First-principles data

barium disilicide (P6/mmm, hexagonal) | RPA@r2SCAN | formation energy -0.34 eV/atom [measured: BaSi2 (Pnma): formation enthalpy = -36.6 kcal/mol (298 K)]
Pb2CdSn3S6 (C2/m, monoclinic) | HSE06 (remark: doubtful: it includes the strain energy of another functional's geometry) | formation energy -0.44 eV/atom
Mg2Al (P21/m, monoclinic) | OFR2 | formation energy 0.04 eV/atom
Li2SiSe3 (Cc) | HSE06 (remark: doubtful: it includes the strain energy of another functional's geometry) | formation energy -0.99 eV/atom
GeSc2S2Te2 (Pmm2, orthorhombic) | r2SCAN | formation energy -1.16 eV/atom
Fe2MnPd (Fm-3m, cubic) | PBEsol | formation energy 0.24 eV/atom
IrCu7 (P-6m2, hexagonal) | r2SCAN | formation energy 0.26 eV/atom
ordered Ge2.5Si2.5C2 (R3m, rhombohedral) | rMS-RPBEl (remark: doubtful: it includes the strain energy of another functional's geometry) | formation energy 0.49 eV/atom
Cu2GeSSe2 (Cmc21, orthorhombic) | PBEsol | formation energy -0.26 eV/atom
CH7P7Se4 (Pc, monoclinic) | HSE06+D3(BJ) (remark: doubtful: it includes the strain energy of another functional's geometry) | formation energy 0.17 eV/atom
VFeCoGa (P4222, tetragonal) | MACE-MPA-0 (machine-learned potential) | formation energy -0.30 eV/atom
W3MoCu2Ga10 (P4/mmm) | PET-OMat-S (machine-learned potential) | formation energy 0.06 eV/atom
InGa5PSb5 (P3m1, trigonal) | r2SCAN | formation energy -0.21 eV/atom
CaAg2S2 (I41/amd, tetragonal) | SevenNet-0 (machine-learned potential) | formation energy -0.85 eV/atom
Pd2AgCu3 (P4/mmm, tetragonal) | r2SCAN+D3(BJ) | formation energy -0.07 eV/atom
MoCu3 (Pmmn) | PBEsol | formation energy 0.34 eV/atom